Computed values

According to PBE, the (100) surface of MgW (space group Cmmm) (8.4 Å film) has a surface energy per unit area of 1.83 J/m².

According to MACE-MPA-0 (machine-learned potential), Pt2B (space group P63/mmc) has a formation energy of -0.20 eV/atom.